With PBEsol ΔSCF on r²SCAN+rVV10 geometries, we obtain for a surface Mo atom (bonded to H and 10 Mo; level with the adsorbate-free surface's top heavy atom; one of 2 alike) beside the adsorbed product of the step Ti(NMe2)3* → Ti(NMe2)2* + NMe2* (earlier: Ti(NMe2)4 dissociates at its bond to NMe2) on clean (110) surface of molybdenum (coverage 0.89 per nm²) (remark: its lab check passed, but had no case like this; the product may have lower forms) a Mo 3d5/2 binding energy (referenced to the Fermi level, calibrated to one measured line) of 227.59 eV and an E_B(Mo 3d5/2) − E_B(substrate Mo 3d5/2) of -0.31 eV.